DFT results

compound  space group  case  theory  D(E) averaged from about 0.2 eV below to about 0.2 eV above E_F [states/eV per atom]  avg. in-plane stress (+ = tension) [GPa]
In2BSb3  P-3m1, no. 164  +2% biaxial strain in (11-20), no Poisson relaxation  r²SCAN  0.418  1.734